According to DFT (r2SCAN), the (110) surface of CoMgOsTa [F-43m] has an E_surf of 2.5 J/m2.
According to DFT (r2SCAN), the (10-16) surface of AlPt2Zr [P6_3/mmc] has an E_surf of 2.0 J/m2.
At the DFT (r2SCAN) level, the (113) surface of Ca5Li8MgN12Si4 [C2/m] shows an E_surf of 1.1 J/m2.
At the r²SCAN+rVV10 level, the (01-18) surface of AsInSeZn [R3m] shows an E_surf of 0.6 J/m2.